an Mg atom on the Ga site of a Ga dangling bond backed by three N, near the interface of SiO2 on the polar faces of GaN (0.7 Å inside GaN from interface 1, SiO2/GaN on the (0001) Ga face) was studied in r²SCAN (remark: one site in one model; not checked against measurements), where its passivation reaction energy (negative if exothermic) exchanging atoms with hcp Mg and α-Ga (Fermi level at mid-gap of GaN) equals -1.13 eV.